First-principles data

| Compound | Symmetry | Functional | Remark | Energy of mixing from TaWN2 and TaWC2 in the Pmm2 structure [meV/atom] |
|---|---|---|---|---|
| Ta2W2C3N | Fmm2 | rSCAN | doubtful: it includes the strain energy of another functional's geometry | -139.7 |